First-principles data

crystal	system	functional	remark	TS energy shift, covered minus clean surface, gas-referenced [eV]
reaction Ru(C2H5)Cp(CO)2* → Ru(CH3CH)Cp(CO)2* + H* on Ru(10-15) precovered with 11.8 H per nm²	A = 1.69 nm²	optB88-vdW//rev-vdW-DF2	the same calculation in rev-vdW-DF2 missed its lab check on clean surfaces' barriers; it binds differently on the clean surface	0.90
dissociation of adsorbed CH₃CH(CH₃)OH to adsorbed CH₃CH(CH₂)OH and H on Mo(110) with 2.3 preadsorbed acetylacetonate ligands per nm²	1.75 nm² cell, acac: acetylacetonate	r2SCAN+rVV10//rev-vdW-DF2	the same calculation in rev-vdW-DF2 missed its lab check on clean surfaces' barriers; the layer has a lower arrangement that the search missed; the clean surface's cell may differ in width	0.45
the reaction AlCl3* → AlCl2* + Cl* on Al/Sc-terminated Al3Sc(111) precovered with 4.3 N(CH3)2 per nm²	1.16 nm² cell	optB88-vdW//rev-vdW-DF2	the same calculation in rev-vdW-DF2 missed its lab check on clean surfaces' barriers; the saddle has no imaginary mode on a rigid slab; the surface itself rearranges; it binds differently on the clean surface	0.64
reaction Si2H6* → 2 SiH3* on Co/Si-terminated CoSi(100) precovered with 2.6 acac per nm²	1.56 nm² cell, acac: acetylacetonate	optB88-vdW//rev-vdW-DF2	the same calculation in rev-vdW-DF2 missed its lab check on clean surfaces' barriers; the barrier may be too high, as the path starts above the reactants' lowest state; the clean surface's cell may differ in width	2.12
reaction Ir(hfac)(CO)2* → Ir(CO)2* + hfac* on Ir(111) precovered with 4.3 C2H5 per nm²	1.61 nm² cell, hfac: hexafluoroacetylacetonate	rev-vdW-DF2	this method missed its lab check on clean surfaces' barriers; the barrier may be too high, as the path starts above the reactants' lowest state; the clean surface's value is doubtful	2.29
reaction Al(CH3)3* → Al(CH3)2* + CH3* on Rh(111) precovered with 1.3 hfac per nm²	1.57 nm² cell, hfac: hexafluoroacetylacetonate	r2SCAN+rVV10//rev-vdW-DF2	the same calculation in rev-vdW-DF2 missed its lab check on clean surfaces' barriers; the slab's lower magnetic state isn't used; the clean surface's cell may differ in width	0.04
Ni(CH₂CHCH₂)₂* → Ni(CH₂CHCH₂)(CH₂CHCH)* + H* on Ni/Si-terminated NiSi(111) with 2.6 H/nm² preadsorbed	A = 1.16 nm²	optB88-vdW//rev-vdW-DF2	the same calculation in rev-vdW-DF2 missed its lab check on clean surfaces' barriers; the layer rearranges into a higher form than its reference, and a lower one may exist; it binds differently on the clean surface	0.70
reaction Ti(N(CH3)2)3(Cp)* → Ti(N(CH3)2)2(Cp)* + N(CH3)2* on Si-terminated C54-TiSi2(111) precovered with 8.8 Cl per nm²	A = 1.82 nm²	RPBE//rev-vdW-DF2	the surface itself rearranges; counts from the reactant's rearranged layer; the top may be too high, as its layer is in a higher form than the reactant's; may include a further rebuilding of the surface; it binds differently on the clean surface	1.75